Simulation summary

r²SCAN+D3(BJ)-ATM predicts that a cubic AlCuIrTi(110) slab (space group #216) (8.5-Å-thick slab) has a mean density of states in a window of roughly ±0.2 eV centred on E_F of 0.670 states/eV per atom.

PBEsol predicts that W replacing Ti in trigonal IrScTi (space group #157) (site fraction 1/9) has a ΔE_sub of 1.03 eV.

r²SCAN+SOC predicts that a tetragonal PdRh₃(110) slab (space group #123) (5.7-Å-thick slab) (remark: doubtful: it includes the strain energy of another functional's geometry) has a specific surface energy of 2.34 J m⁻².

MACE-MPA-0 (machine-learned potential) predicts that Cu substituting for Co in Heusler TiCo2Al (space group Fm-3m) (1 in 16) has a ΔE_sub of 0.76 eV.